We ran HSE on extra H atom at an interstitial site near the amorphous Al2O3/amorphous InGa3Zn2O8 interface (z = 4.1 Å into a-Al2O3 (z = 0 at interface 2), nearest bonded atoms 1 O at q = +1 and 2 Al at q = -1) (remark: one site in one model; shallow levels aren't counted) and found that its stable charge state q for any E_F in the a-InGa3Zn2O8 gap is 1 e. When gaseous CH3CHOH is calculated with ωB97M-V//ωB97X-D3(BJ) (remark: not checked against measurements), the adiabatic ionization energy is 6.62 eV. We ran HSE on arsenic incorporated on the oxygen sublattice (As(O)) in rhombohedral BaTiO3 (each chemical potential set to the energy per atom of the pure element) (remark: an unsure finite-size correction; not checked against measurements) and found that its energy of formation for net charge +5 with the electron chemical potential at the VBM is -3.33 eV. We ran optB88-vdW//r²SCAN+rVV10 on the reaction Si(OH)(OtBu)3 → C12H27O4Si* + H* (by O-H scission; Si(OH)(OtBu)3 = tris(tert-butoxy)(hydroxy)silane) on bare Mo(110) slab (slab cell with a surface area of 1.12 nm²) (remark: r2SCAN+rVV10 missed its lab check on barriers; crowded by its periodic images; the adsorbed molecule has a nearly broken bond) and found that its E_a from the adsorbed state is 0.18 eV.